formula & system & functional & remark & log10 of the rate of crossing the barrier in s⁻¹ (from the gas at 1 Torr, per free site, 25 °C) & log10 of the rate of crossing the barrier in s⁻¹ (from the gas at 1 Torr, per free site, 250 °C) & log10 of the rate of crossing the barrier in s⁻¹ (from the gas at 1 Torr, per free site, 600 °C) & log10 of the rate constant of crossing the barrier in s⁻¹ (from the adsorbed state, 25 °C) & log10 of the rate constant of crossing the barrier in s⁻¹ (from the adsorbed state, 250 °C) \\
\hline
Si(100)-(2×1), with one F on each dimer atom & etch step Cl2(g) → Cl (on a further Si) + Cl (on a further Si), with the surface's Si-Si parted (the first reaction of Cl2 near the Si-Si back bond of (*Si)SiF3; once the site has reacted with 2 F2), 1.18 nm² cell & transition-state theory on HSE06-D3(BJ)//r2SCAN+rVV10 with a ωB97M-V cluster correction & r2SCAN+rVV10 missed its lab check on barriers; a lower path may exist; another bond may react more easily & -8.4 & -3.8 & -1.2 & -2.0 & 3.9 \\